hexagonal TaN [No. 189], solute Cr atoms, rich limits set by the pure elements or spontaneous vacancies, ignoring other compounds by PBEsol on r2SCAN geometries (remark: not checked against measurements; may not be converged with the cell's size; this route is in doubt) → equilibrium interstitial diffusion activation energy Q in the Ta-rich limit, measured from its lowest-energy site 6.78 eV, equilibrium interstitial diffusion activation energy Q in the N-rich limit, measured from its lowest-energy site 9.47 eV
hydroxylated hexagonal La2O3(0001), with 10.0 OH per nm², surface O atom (bonded to H and 3 La; 0.2 Å below the adsorbate-free surface's top heavy atom) beside reacted SiHCl3 (split into Cl2HSi (on O) and Cl (on La)), coverage 0.83 per nm² by PBEsol ΔSCF on r2SCAN+rVV10 geometries (remark: its lab check passed, but had no case like this; one of several forms of this termination; the surface is metastable, as it has a lower form; the substrate's O line converged slowly; other products may be lower; a little less sure, as it converged slowly) → O 1s BE shift from the substrate signal 1.77 eV